Calculated properties

According to transition-state theory on r2SCAN+rVV10, HfCl4 adsorbed on silicon (100)-(2×1) surface in which every dimer carries one NH2 group and one hydrogen atom (NH2 always on the same side of the row) (surface cell area 1.18 nm²) (remark: not checked against measurements) has an Arrhenius Ea for molecular desorption at 250 °C of 1.68 eV, a log10 of the desorption prefactor of the molecularly adsorbed species in s⁻¹ at 250 °C of 18.4, a log10[k_des,mol (s⁻¹)] at 150 °C of -1.7, a log10[k_des,mol (s⁻¹)] at 250 °C of 2.1, a log10[k_des,mol (s⁻¹)] at 350 °C of 4.7 and a log10[k_des,mol (s⁻¹)] at 450 °C of 6.6.

According to rev-vdW-DF2//r2SCAN+rVV10, the reaction O-H* + MoCl5 → O-MoCl4* + HCl at a full inhibitor layer of 1,2-ethanedithiol (bound by ethanedithiol + OH* → C2H5S2* + H2O; 2.7 per nm²) on a-Al2O3 with an OH site density of 7.2 sites/nm² (surface cell area 1.11 nm²) (remark: not checked against measurements; one patch of a glass that a learned potential made; the slab has a lower form) has a reaction energy from the separated reactants to the adsorbed products of 0.28 eV.

At the r2SCAN+rVV10 level, the reaction C2H3O2* + H2 → AcOH + H* at a full inhibitor layer of acetic acid (bound by AcOH + OH* → C2H3O2* + H2O; 3.8 per nm²) on non-crystalline RuO2 skin on Ru(0001) carrying 3.8 OH groups per nm² (native oxide of ruthenium, modelled) (surface cell area 1.57 nm²) (remark: this method missed its lab check on layers' densities and losses; one patch of a glass that a learned potential made) shows a transition-state energy relative to the adsorbed state of 0.76 eV, an apparent barrier (transition state vs. separated reactants) of 0.56 eV, a reaction energy from the separated reactants to the adsorbed products of 0.56 eV, a reaction energy from the separated reactants to the separated products of 1.23 eV and a byproduct desorption energy, E_des of 0.67 eV.

According to rev-vdW-DF2//r2SCAN+rVV10, the reaction [C2H3O2]* + HfCpCl3 → Cl* + [C2H3O2]Hf(C5H5)Cl2* (HfCpCl3 = trichloro(cyclopentadienyl)hafnium) at a full inhibitor layer of acetic acid (bound by AcOH → C2H3O2* + ½ H2; 6.7 per nm²) on bare Cu(111) (1.48 nm² cell) (remark: not checked against measurements) has an apparent barrier (transition state vs. separated reactants) of 0.73 eV, a transition-state energy relative to the adsorbed state of 1.10 eV and a reaction energy from the separated reactants to the adsorbed products of -0.65 eV.